At the DFT (r2SCAN) level, a hydrogen interstitial defect next to fluorine on the oxygen site (H(i)–F(O)) in theta-alumina (charge 0, at a 3-fold site of O, C1 symmetry, atom: the defect's F, with 3 Al and 1 H as neighbours) shows an Einstein frequency along the stiffest axis (all other atoms fixed) of 491 1/cm, a single-atom vibrational frequency along the axis of intermediate stiffness with all other atoms frozen of 320 1/cm and a ν̃_E (softest axis, all other atoms fixed) of 256 1/cm.